When Na on the Sn site (Na_{Sn}) in Sr2SnO4 in P42/ncm (1 of 4 replaced) is calculated with r2SCAN (remark: doubtful), the energy of substitution is 7.0 eV. We ran PBEsol on a thin (111)-oriented layer of ordered W0.5Mo0.5 (~7 Å thick, outermost W replaced by Nb) and found that its E_vac − EF is 3.6 eV. We ran PBEsol on Co on the Ni site (Co_{Ni}) in PtPd4Ni4 in I4/mmm (1 of 12 replaced) and found that its energy of substitution is 0.0 eV. When Fe5Pt4Pd in P4/mmm is calculated with PET-OMat-S (machine-learned potential), the heat of formation is -0.2 eV atom⁻¹. We ran MS2 on GaAl3As2P2 in Pm and found that its mean atomic volume is 22 Å^3/atom. When LaIrZn in Pnma is calculated with r²SCAN+SOC, the density of states N(E) averaged over approximately EF ± 0.4 eV is 0.514 states/eV per atom. When a neutral interstitial H atom (H_{i}) in Cd3Hg3Se2Te4 in P1 (calculated in a cell of 24 atoms) is calculated with TASK, the calculated largest energy gap near the Fermi level is 0.492 eV and the calculated energy gap between occupied and unoccupied states is 0.000 eV. When vanadium on the Ti site (next to 8 Al, 1 Ta and 3 Ti) in Ti5TaAl6 in Cmmm (1 of 15 replaced) is calculated with r²SCAN+D3(BJ)-ATM, the energy of substitution is 0.4 eV.